[PBEsol on HSE06 geometries] β-Si3N4 (P63/m, hexagonal), Ta_{i} center, charge 0, spin 1/2, about S6 symmetry, nucleus: N with 3 Si at 1.75 to 1.76 Å and 1 Ta at 2.44 Å, 2.44 Å from the atom with the most spin, mean of 6 alike: isotropic ¹⁴N hfcc = -0.86 MHz, dipolar hyperfine coupling T of ¹⁴N (A∥ = A_iso + 2T) = 0.19 MHz, ¹⁴N nuclear quadrupole coupling constant = -1.16 MHz, ∫(ρ↑ − ρ↓) dV over the atom's Voronoi cell = 0.012 electrons
[PBEsol on HSE06 geometries] wurtzite GaN (P63mc), Li on Ga's site, charge +1, spin 3/2, about Cs symmetry, nucleus: N with 3 Ga at 1.91 to 1.92 Å and 1 Li at 1.95 Å, 3.35 Å from the atom with the most spin (remark: a lower, rearranged state exists; the ground state is unsure): isotropic ¹⁴N hfcc = 2.02 MHz, dipolar hyperfine coupling T of ¹⁴N (A∥ = A_iso + 2T) = 1.96 MHz, ¹⁴N nuclear quadrupole coupling constant = -0.92 MHz, ∫(ρ↑ − ρ↓) dV over the atom's Voronoi cell = 0.178 electrons